Crystal & Space group & System & Theory & Surface energy per unit area [J/m2] \\
\hline
Sn$_3$Te & P4/mmm & (210) facet & r²SCAN+rVV10 & 0.53 \\
MnAuSn & F-43m & (100) facet & r2SCAN meta-GGA & 1.04 \\
SrYPd$_6$B & F-43m & (111) facet & r2SCAN meta-GGA & 1.17 \\
CsBiTe$_2$ & C2/c & (110) facet & r²SCAN+rVV10 & 0.15 \\